First-principles data

HISS gives a germanium–sulfur defect pair (Ge_Si–S_Si) in silicon (net spin 0 μB at charge +2 and 1 μB at charge +1) a configuration-coordinate difference ΔQ between the q = +2 and q = +1 equilibrium geometries of 2.34 amu^½ Å and a maximum atomic displacement between charge states +2 and +1 of 0.24 Å. DFT (r2SCAN) predicts that C on O's site next to a vacancy of O in monoclinic HfO2 (P21/c) (on the O site with 4 Hf neighbours at a mean 2.20 Å and the O site with 3 Hf neighbours at a mean 2.08 Å, net spin 1 μB at charge +3 and 0 μB at charge +2, in a metastable form at charge +3) (remark: it has rearranged away from the named sites; one charge is never the lowest (negative U)) has a configuration-coordinate difference ΔQ between the q = +3 and q = +2 equilibrium geometries of 3.28 amu^½ Å and a maximum atomic displacement between charge states +3 and +2 of 0.17 Å. hybrid DFT (HSE06) gives a zirconium–vacancy defect pair (Zr_Si–V_O) in quartz (silica) (No. 154) (net spin 1 μB at charge +1 and 0 μB at charge 0) (remark: one charge is never the lowest (negative U)) a configuration-coordinate difference ΔQ between the q = +1 and q = 0 equilibrium geometries of 2.41 amu^½ Å and a maximum atomic displacement between charge states +1 and 0 of 0.30 Å.